| Compound | Space group | System | Functional | Result |
|---|---|---|---|---|
| Ag2CdSnSTe3 | Cm, no. 8 | uniaxial strain ε = -3% along [010] | r²SCANh | computed direct band gap 0.698 eV |
| CsRbSn2O3 | R-3m | -0.8% biaxial strain in the (10-10) plane | HISS | computed bandgap energy 1.9 eV |